We ran DFT-r2SCAN on tetragonal SbSi2TeTi2 in P4mm, no. 99 and found that its ρ_calc is 6.12 g/cm³, its formation energy with respect to competing phases is 62 meV per atom, its atomisation energy per atom is 4.47 eV atom⁻¹ and its total density of states (TDOS) at E_F is 0.35 per eV per atom. We ran r2SCAN+rVV10 on tetragonal CuSi2Zr in P4/nmm, no. 129 and found that its ρ_calc is 5.70 g/cm³, its formation energy with respect to competing phases is 24 meV per atom, its atomisation energy per atom is 5.49 eV atom⁻¹ and its total density of states (TDOS) at E_F is 0.36 per eV per atom.